Computed values

We ran r2SCAN meta-GGA on the (100) surface of barium metatantalate [P4/mmm] and found that its surface formation energy is 0.84 J/m².